DFT results

When RbCdYBrCl5 (P1) is calculated with LDA (remark: doubtful: it includes the strain energy of another functional's geometry), the ΔH_mix relative to RbCdYBr6 (P312) and RbCdYCl6 (P312) is -0.982 meV/atom.

We ran LDA on RbCdYBr5Cl (P1, triclinic) (remark: doubtful: it includes the strain energy of another functional's geometry) and found that its ΔH_mix relative to RbCdYBr6 (P312) and RbCdYCl6 (P312) is -0.995 meV/atom.